At the r2SCAN meta-GGA level, monoclinic Li3Zn2PtO6 in C2/m shows a dNN(Pt–O) of 1.99 Å, a dNN(Zn–O) of 2.10 Å and a dNN(Li–O) of 2.11 Å.

According to r2SCAN meta-GGA, monoclinic AcWO4Br in C2/m has an E(VB) − E(VB−1) of 0.40 eV.

At the r²SCAN+SOC level, RbKTe in Pnma shows a SOC-induced valence-band spin splitting of 0.00 meV, a valence-band spin-splitting strength αv of 0.00 eV Å, a spin-orbit-induced spin splitting in the conduction band of 0.00 meV and a spin-splitting parameter α of the conduction band of 0.00 eV Å.

At the r²SCAN+rVV10 level, monoclinic Ce4C2I2Br3 in C2/m shows a distance between nearest carbon atoms of 1.41 Å, a dNN(Ce–C) of 2.28 Å, a dNN(Ce–Br) of 2.97 Å and a dNN(Ce–I) of 3.22 Å.

According to r²SCAN+U, RbNiCl3 in P63/mmc has a magnetization M of 0.00 Bohr magnetons per atom.

According to r2SCAN meta-GGA, hexagonal AcReH9 in P63/mmc has a density of electronic states at εF of 0.13 per eV per atom.

At the r2SCAN meta-GGA level, orthorhombic Y3Mg2RuIr2Zn in Amm2 shows a bulk modulus of 102 GPa.

At the r2SCAN meta-GGA level, trigonal NaLiOsCl6 in P-31c shows an in-plane electron effective mass m*ab of 20 m_e and a conduction-band effective mass along c of 14 m_e.

According to r2SCAN meta-GGA, orthorhombic Hf2Au8Al in Immm has an average volume of hafnium atoms by Bader partitioning of 12.7 Å3, an average volume of gold atoms by Bader partitioning of 20.8 Å3 and an average volume of aluminum atoms by Bader partitioning of 6.7 Å3.

At the r2SCAN meta-GGA level, tetragonal CrMn2Rh in P4/mmm shows an elastic modulus c11 of 243 GPa, an elastic modulus c12 of 52.7 GPa, an elastic modulus c13 of 108 GPa, an elastic modulus c33 of 185 GPa, an elastic modulus c44 of 114 GPa and an elastic modulus c66 of 74.6 GPa.

At the r²SCAN+rVV10 shifted to the HSE06 gap level, hexagonal RbLuSe2 in P63/mmc shows a RI at 589 nm (polarization ⊥ c) of 2.46 and a refractive index along the c axis at 589 nm of 2.34.

According to r2SCAN meta-GGA, monoclinic Ca2Mn2P2N in C2/m has a magnetization M of 0.00 Bohr magnetons per atom.

At the r2SCAN meta-GGA level, the Mössbauer signal from 193Ir nuclei in orthorhombic Fe3RuIr4 in Pmma shows a ⟨δ⟩ relative to Ir metal of 0.65 mm/s.

According to r2SCAN meta-GGA, orthorhombic Co3Al2B2 in Cmmm has a logarithmic volume derivative of the magnetic moment of 1.41 and a B of 205 GPa.

According to r2SCAN meta-GGA, hexagonal LaMg6In4 in P-6m2 has a La 5d projected DOS at the Fermi level (states/eV per La atom) of 0.64, a La 4f projected DOS at the Fermi level (states/eV per La atom) of 0.19, an In 5s projected DOS at the Fermi level (states/eV per In atom) of 0.054 and an In 5p projected DOS at the Fermi level (states/eV per In atom) of 0.51.

At the r²SCAN+rVV10 level, monoclinic C12H6Br4 in C2/c shows an energy above hull (E_hull) of 190 meV/atom, an atomization energy per atom of 5.05 eV atom⁻¹ and a density ρ of 2.51 g/cm^3.